Computed values

nitrogen-on-oxygen substitutional defect in InGaZnO₄ (amorphous), where the host O had bonds of 1.89, 2.07, 2.13 and 2.15 Å to Ga, Zn, In and Zn, respectively by HSE06 (relaxed in HSE06) (remark: a learned potential made the glass; not checked against measurements, and a related check on crystals missed; one site in one model) → reaction energy Er for occupying the vacant O site from ½N₂ (charge state going from 0 to -1, electron chemical potential at the CBM, negative if downhill) 0.68 eV
the reaction Rh(EtCp)(cod)* → Rh(cyclo[C(CHCH3)CHCHCHCH])(cod)* + H* on Rh(111) precovered with 1.3 (EtCp) per nm², 1.57 nm² cell, cod: 1,5-cyclooctadiene by r2SCAN+rVV10//rev-vdW-DF2 (remark: the same calculation in rev-vdW-DF2 missed its lab check on clean surfaces' barriers; the slab's lower magnetic state isn't used) → activation barrier relative to the adsorbed reactant 0.29 eV, ΔEa,app (covered − clean), with gas-phase reference states 0.41 eV
fcc Cu(111) / fluorite PtAl2(110) junction, from bottom to top, interface supercell of 14:3 surface cells, strain no more than 2.4%, close-packed rows 4° off those of the crystal before by r2SCAN (remark: an idealized interface) → interfacial layer separation between the bottom Cu and the top PtAl₂ 2.17 Å, shortest Cu-Al distance between the lower Cu and the upper PtAl₂ 2.50 Å, shortest Cu-Pt distance between the lower Cu and the upper PtAl₂ 2.56 Å
ZrN in Fm-3m, free-standing 0.65 nm thick (110) film, 4 atomic layers, 300 K, current along [1-10] by r2SCAN (remark: not checked against measurements; magnetic here, unlike the bulk, perhaps spuriously; functionals differ widely on its moments) → ballistic conductance per width G/W at -0.2 eV relative to the Fermi level 4.46 G₀/nm, ballistic conductance per width G/W at -0.1 eV relative to the Fermi level 5.64 G₀/nm, ballistic conductance per width G/W at +0.1 eV relative to the Fermi level 7.06 G₀/nm, ballistic conductance per width G/W at +0.2 eV relative to the Fermi level 7.70 G₀/nm